Calculated properties

Q: What does r²SCAN with half a core hole give for an O atom (of a hydroxyl; neighbours Ga at 2.12 Å (which has 6 O), In at 2.18 Å (6 O), In at 2.33 Å (6 O); H at 0.978 Å; 0.98 Å from the defect) at interstitial H (charge +1; as a hydroxyl; nearest metals In at 2.6 Å, In at 2.8 Å, Ga at 2.8 Å, In at 2.9 Å and Ga at 3.1 Å) in amorphous In-Ga-Zn oxide (In:Ga:Zn = 2:1:1) (1 eV broadening, energy scale calibrated to ZnO's measured peak) (remark: not checked against measurements; a learned potential made the glass)?
A: The σ_peak (O K-edge absorption, 1st of 2 peaks) is 1.04 Mb and the maximum cross-section σ_max of O K-edge absorption peak 2 of 2 is 0.97 Mb.

Q: What does r²SCAN with half a core hole give for an O atom (neighbours Zn at 1.85 Å (which has 3 O), Ga at 1.90 Å (5 O), Ga at 1.95 Å (4 O); 3.53 Å from the defect) at an O vacancy (charge 0; the missing O was bonded to 1 In, 1 Ga and 1 Zn; nearest metals Ga at 1.5 Å, In at 1.9 Å, Zn at 3.0 Å, Zn at 3.4 Å and Zn at 3.7 Å) in InGaZnO4 in a low-density amorphous state at 5.24 g/cm³ (broadening = 1 eV, energy calibrated to expt. ZnO peak) (remark: not checked against measurements; a learned potential made the glass)?
A: The σ_peak (O K-edge absorption, 1st of 4 peaks) is 1.13 Mb, the maximum cross-section σ_max of O K-edge absorption peak 2 of 4 is 0.95 Mb, the maximum cross-section of the 3rd of 4 peaks in the O K-edge absorption spectrum is 0.54 Mb and the cross section at the 4th of 4 maxima in the O K-edge XANES is 0.45 Mb.

Q: What does r²SCAN with half a core hole give for an O atom (neighbours Zn at 1.93 Å (which has 4 O), Zn at 1.96 Å (5 O), In at 2.12 Å (5 O), Zn at 2.32 Å (5 O)) in amorphous In-Ga-Zn-O (In:Ga:Zn = 4:2:3) (pristine, quenched model 4, 1 eV broadening, energies calibrated against the measured ZnO peak) (remark: not checked against measurements; a learned potential made the glass)?
A: The σ_peak (O K-edge absorption, 1st of 2 peaks) is 1.09 Mb and the maximum cross-section σ_max of O K-edge absorption peak 2 of 2 is 0.92 Mb.

Q: What does r²SCAN with half a core hole give for an O atom (of a hydroxyl; neighbours Ga at 1.95 Å (which has 4 O), Zn at 2.01 Å (4 O), In at 2.35 Å (5 O); H at 0.981 Å; 0.98 Å from the defect) at interstitial H (charge +1; as a hydroxyl; nearest metals Ga at 2.5 Å, Zn at 2.6 Å, Zn at 2.6 Å, Ga at 2.7 Å and In at 2.7 Å) in amorphous In-Ga-Zn-O (In:Ga:Zn = 1:1:2) (broadening = 1 eV, energy calibrated to expt. ZnO peak) (remark: not checked against measurements; a learned potential made the glass)?
A: The σ_peak (O K-edge absorption, 1st of 2 peaks) is 0.78 Mb and the maximum cross-section σ_max of O K-edge absorption peak 2 of 2 is 1.85 Mb.